formula; space group; case; functional; result
Cd2GeSiAsP3; P1; -; G0W0 with spin-orbit coupling; calculated electronic band gap 1.91 eV
RbCa2Th2Ti4VO16; P2_1/c, no. 14; -; HSE06; calculated electronic band gap 1.45 eV
CsCdSb; P4/nmm; elements: metals; r²SCAN+rVV10; formation energy of the most stable exchange antisite pair 2.73 eV
CaNiIr; Imma, no. 74; (001) face, ISPIN = 1; PBEsol; vacuum work function 3.35 eV